Simulation summary

DFT (r2SCAN) run on amorphous In-Zn oxide (In:Zn = 5:1), O atom (bonded to 4 In; 3.13 Å from the defect) at an O vacancy holding one H (charge +1; as H on metal; the missing O was bonded to 4 In and 1 Zn; nearest metals Zn at 1.9 Å, In at 2.4 Å, In at 2.6 Å, In at 2.8 Å and In at 2.8 Å) (remark: such values missed their lab check; a learned potential made the glass) finished: quadrupole coupling C_Q of ¹⁷O = 1.36 MHz, field-gradient asymmetry η = 0.71
r²SCAN+rVV10 run on bare RuAl(110), N atom (bonded to 3 F, and to Ru of the surface) of intact adsorbed NF3, coverage 1.00 per nm² (remark: at best metastable, as a reacted form is lower) finished: shortest bond length N-F = 1.42 Å, longest bond length N-F = 1.45 Å, bond length N-Ru (to the surface) = 2.01 Å, height above the adsorbate-free surface's top heavy atom = 2.2 Å
r²SCAN + Boltzmann transport with electron-phonon scattering run on rock-salt lutetium monosulfide (remark: this method missed its lab check on Hall coefficients for a constant mean free path; the phonons aren't converged) finished: ordinary weak-field Hall coefficient at 295 K (negative if electron-like) = -2.07 ×10⁻¹⁰ m³/C, phonon-limited Hall mobility at 295 K = 7.9 cm²/(V s)
HSE06 ΔSCF run on amorphous SiO2 with an amorphous Al2O3 overlayer, O atom (bonded to 1 H at 0.97 Å and 2 Al at 1.86 Å; bonded to the added H; 3.1 Å into the amorphous Al2O3 from the interface) at interstitial H (charge +1; 4.0 Å into the amorphous Al2O3 from the interface) in a stack (remark: atoms' shifts narrowly missed their lab check; one small model of the interface) finished: core-level O 1s binding-energy shift (relative to the same atom without the defect) = 3.80 eV